First-principles data

1. LiFe2VO6 (R3): r2SCAN+U density ρ 4.42 g/cm³, E_compound − E_competing phases 59 meV/atom
2. PtAl2Cl2 (P-3m1): r2SCAN+rVV10 atomic volume 25.1 A^3/atom
3. TiFeCo2 (Fm-3m): DFT-r2SCAN shear modulus G 104 GPa, E-modulus 262 GPa
4. CaCu4P2 (R-3m): DFT-HSE06 formation energy -0.50 eV per atom
5. HfBe (Pm-3m): DFT-PBE net magnetization 0.00 Bohr magnetons per atom
6. magnesium chromite (MgCr2O4) (Fd-3m), double counting: following, kelvin: 600: PBEsol+DMFT at 600 K magnetic-ion character at the poorer band edge in DMFT, set to 0 if gapless or if a wide band determines the gap 82 %, average long-lived magnetic moment of the Cr atoms from DMFT 2.9 μ_B
7. ordered Cs0.25Rb0.75F (Pm-3m): DFT-HSE06 computed band gap Eg 7.19 eV
8. Rb2NiO2 (I4/mmm): r2SCAN+rVV10 density ρ 3.95 g/cm³, E_compound − E_competing phases -24 meV/atom, cohesive energy Ec 3.78 eV per atom